the aqueous cleavage of the Ge-O bond of GeF3-OGe(OH)3 (a cluster model of GeO2) by HF2⁻ (3 further explicit waters, etchant at 1 mol/L, an alternative to the lowest path found, associative path) was studied in PBE0-D3(BJ)/SMD//B3LYP-D4 (remark: this method missed its lab check; rough, as a constrained structure stands in for a saddle), where its largest free energy barrier at 25 °C measured from the reactants or any preceding minimum equals 49.5 kJ/mol.
Within DLPNO-CCSD(T)/CBS//B3LYP-D4 plus ωB97M-V/SMD solvation, the aqueous oxidation of the Ge-Si bond of GeH2(SiH3)-SiH3 (a cluster model of SiGe) by H2O2 (2 further explicit waters, etchant at 1 mol/L, an alternative to the lowest path found, one-step oxidation) (remark: this method missed its lab check; ωB97M-V's barriers for Ge and SiGe are far above those from measured etch rates) is found to have a largest free energy barrier at 25 °C measured from the reactants or any preceding minimum of 142.0 kJ/mol.
Within ωB97M-V/SMD//B3LYP-D4, the aqueous cleavage of the Si-O bond of Si(OSi(OH)3)2F-OSi(OH)3 (a cluster model of SiO2) by OH⁻ (3 added explicit waters, c(etchant) = 1 mol/L, associative path instead of the lowest path located) (remark: this method missed its lab check) is found to have a largest free energy barrier at 25 °C measured from the reactants or any preceding minimum of 56.6 kJ/mol.
the aqueous cleavage of the Si-Ge bond of SiH(GeH3)2-GeH3 (a cluster model of SiGe) by HF2⁻ with NH4⁺ (3 further explicit waters, etchant at 1 mol/L, its parts already together, associative path) was studied in ωB97M-V/SMD//B3LYP-D4 (remark: this method missed its lab check; ωB97M-V's barriers for Ge and SiGe are far above those from measured etch rates), where its largest free energy barrier at 25 °C measured from the reactants or any preceding minimum equals 95.8 kJ/mol and its log₁₀(k_TST/s⁻¹) per bond (25 °C, [preassociated etchant] = 1 M) equals -4.0.
Within ωB97M-V/C-PCM//B3LYP-D4, the aqueous cleavage of the Si-Si bond of Si(SiH3)3-SiH3 (a cluster model of silicon) by F⁻ with NH4⁺ (3 further explicit waters, etchant at 1 mol/L, its parts already together, direct path with no adduct) (remark: this method missed its lab check) is found to have a largest free energy barrier at 25 °C measured from the reactants or any preceding minimum of 135.1 kJ/mol and a log₁₀(k_TST/s⁻¹) per bond (25 °C, [preassociated etchant] = 1 M) of -10.9.
Within ωB97M-V/C-PCM//B3LYP-D4, the aqueous oxidation of the Si-H bond of Si-H at a corner of a ten-atom cage cut from silicon and capped with H, as on a (111) face (a cluster model of silicon) by H2O2 with HCl (extra explicit H2O: 3, etchant: 1 M and preassociated, oxidation: single-step) (remark: this method missed its lab check; B3LYP-D4 and ωB97M-V disagree, so the saddle may be misplaced; probably too high, as this functional overestimates saddles with a long O-O bond) is found to have a largest free energy barrier at 25 °C measured from the reactants or any preceding minimum of 139.1 kJ/mol and a log₁₀(k_TST/s⁻¹) per bond (25 °C, [preassociated etchant] = 1 M) of -11.6.
Within LC-ωPBE-D3(BJ)/SMD//B3LYP-D4, the aqueous Ge(OH)₃-OSiH₃ + H₃PO₄ reaction (Ge–O cleavage, SiGe oxide cluster model) (1 extra explicit H2O, etchant concentration 1 mol/L, stepwise via adduct) (remark: this method missed its lab check) is found to have a largest free energy barrier at 25 °C measured from the reactants or any preceding minimum of 42.2 kJ/mol and a base-10 logarithm of the per-bond Eyring rate in s⁻¹ at 25 °C and an etchant concentration of 1 mol L⁻¹ of 5.4.
the aqueous cleavage of the Si-O bond of Si(C(CH3)3)(CH3)2-OSiH3 (a cluster model of a silylated oxide or low-k film) by F⁻ (with 3 extra explicit water molecules and 1 M etchant, via a direct route with no adduct, other than the lowest route identified) was studied in ωB97M-V/SMD//B3LYP-D4 (remark: this method missed its lab check), where its largest free energy barrier at 25 °C measured from the reactants or any preceding minimum equals 109.0 kJ/mol.